| crystal | system | theory | remark | optical permittivity perpendicular to c | optical permittivity along c |
|---|---|---|---|---|---|
| ZnO (wurtzite), Ca content 25% of cation sites | (0001) growth plane, +3% biaxial strain, disorder represented by a single quasi-random Zn36Ca12O48 supercell | LDA | the same calculation in r2SCAN+rVV10 missed its lab check | 4.38 | 4.38 |
| Li-doped wurtzite ZnO with 4.17% cation substitution and compensating O vacancies on 2.08% of O sites | fully relaxed, single Zn46Li2O47 SQS | LDA | the same calculation in r2SCAN+rVV10 missed its lab check | 4.94 | 4.96 |